| crystal | symmetry | method | formation energy [eV per atom] |
|---|---|---|---|
| Ag23InBAs7S32 | Cm | r2SCANh | -0.20 |